Simulation summary

r2SCAN meta-GGA gives LiGd2MoO6 (P-1) (element: Li) a mean binding energy of lithium in the interstices of 1.09 eV atom⁻¹, an average Li intercalation voltage of 1.09 V, a ΔV/V0 on Li insertion of 1.9 %, an energy above competing phases after full Li insertion of 74 meV atom⁻¹ and a strain ε_max after filling with Li of 5.8 %.